| Compound | Theory | Result |
|---|---|---|
| Σ3(111) GB in Ir with Si segregated to the large-volume substitutional site in a 3-fold supercell | r2SCAN | mean segregation energy ΔE_seg per point defect -0.0500 eV; excess volume per unit grain boundary area 0.654 Å |
| Mo Σ9(221) grain boundary with a vacancy at the loose site | r2SCAN (on a learned potential's structure, mesh ang: 45) | mean segregation energy ΔE_seg per point defect -0.571 eV; grain boundary energy 3.644 J m⁻² |
| Σ5(310) grain boundary in Mo with C at interstitial site 1, O at interstitial site 2 and substitutional C at the tight site | r2SCAN | mean segregation energy ΔE_seg per point defect -1.92 eV; excess volume per unit grain boundary area 1.52 Å; specific resistance 2.179 fΩ m² |
| a (11-24) grain boundary in Ru with C in hole 2 | r2SCAN | mean segregation energy ΔE_seg per point defect -1.38 eV; grain boundary energy 1.26 J m⁻²; excess volume per unit grain boundary area 0.514 Å; specific resistance 0.591 fΩ m² |
| a Σ3(111) grain boundary in Cu with C in hole 1, in a 5-fold cell | r2SCAN | mean segregation energy ΔE_seg per point defect -0.272 eV; grain boundary energy -0.128 J m⁻²; excess volume per unit grain boundary area 0.139 Å; specific resistance 0.406 fΩ m² |
| Σ19(331) grain boundary in Rh with S at interstitial site 1 (2× supercell) | r2SCAN | mean segregation energy ΔE_seg per point defect -2.12 eV; excess volume per unit grain boundary area 0.588 Å |
| (10-11) GB in ruthenium decorated with O in void 1, in a supercell 2 times the size of the base cell | r2SCAN (on a learned potential's structure, grain ang: 16, mesh ang: 32, relaxed ang: 10) | mean segregation energy ΔE_seg per point defect -0.77 eV |
| Rh Σ11(113) GB + P (interstitial, site 1) | r2SCAN (on a learned potential's structure, coarse mesh) | mean segregation energy ΔE_seg per point defect -0.91 eV; grain boundary energy -0.72 J m⁻² |